Calculated properties

Palladium at the rhodium position (Pd_Rh) in Rh₂MnS₄ (space group I4₁/amd) (substituted fraction x = 1/8) was studied in r²SCAN+rVV10, where its ΔE_sub equals 1.17 eV.

Phosphorus at the oxygen position (P_O) (next to 1 Bi) in BiBa₂KO₅ (space group Immm) (substituted fraction x = 1/20) was studied in DFT-PBEsol, where its ΔE_sub equals 4.60 eV.

Aluminum at the magnesium position (Al_Mg) (11-fold site) in CuAg₂Mg₄ (space group R-3m) (substituted fraction x = 1/16) was studied in DFT-HSE06, where its ΔE_sub equals 0.01 eV.

Within DFT (LDA), bismuth at the germanium position (Bi_Ge) in PtSnGe (space group F-43m) (substituted fraction x = 1/8) (remark: doubtful: it includes the strain energy of another functional's geometry) is found to have a ΔE_sub of 0.79 eV.

Tin at the silicon position (Sn_Si) in Zn₃CdSi₂O₈ (space group Imm2) (substituted fraction x = 1/4) was studied in DFT-PBEsol, where its ΔE_sub equals 3.10 eV.

Sulfur at the phosphorus position (S_P) in Zn₂Si₂PAs₃ (space group C2) (substituted fraction x = 1/4) was studied in DFT-r2SCAN, where its ΔE_sub equals 0.81 eV.

Mercury at the zinc position (Hg_Zn) (next to 1 Rh, 9 Ti and 4 Zn) in Zn₂RhTi₃ (space group P4mm) (substituted fraction x = 1/8) was studied in DFT-HSE06, where its ΔE_sub equals 0.33 eV.

Within DFT-PBEsol, oxygen at the carbon position (O_C) (site 2 of 5) in 15R-SiC (substituted fraction x = 1/35) is found to have a ΔE_sub of -0.19 eV.

Vanadium at the titanium position in L12 Pd₃Ti (space group Pm-3m) (substituted fraction x = 1/8) was studied in DFT-r2SCAN, where its ΔE_sub equals 1.26 eV.

Lanthanum at the niobium position (La_Nb) in AlB2-type NbB₂ (substituted fraction x = 1/8) was studied in optB88-vdW (remark: doubtful: it includes the strain energy of another functional's geometry), where its ΔE_sub equals 2.99 eV.

Silicon at the tin position (Si_Sn) (site 1 of 2) in SnGe (space group P-4m2) (substituted fraction x = 1/16) was studied in DFT-r2SCAN, where its ΔE_sub equals 0.16 eV.

Within SevenNet-l3i5 (machine-learned potential), phosphorus at the oxygen position (P_O) (next to 1 Al) in Al₂Ca₃O₆ (space group I4/mmm) (substituted fraction x = 1/30) is found to have a ΔE_sub of 6.23 eV.